DFT results

With r²SCAN+rVV10, we obtain for the (110) RuCoGa$_{2}$ surface (space group Fm-3m) (t$_{film}$ = 6.2 Å) a work function of 4.8 eV.